Computed values

Crystal	Space group	Case	Functional	Remark	Average Fermi velocity [10⁵ m/s]
orthorhombic MgHfZr2	Pmm2	pressure: 6 GPa	PBEsol	doubtful	2.180
cubic Ag2Pb	Fm-3m	-	revPBE+D3(BJ)	-	10.89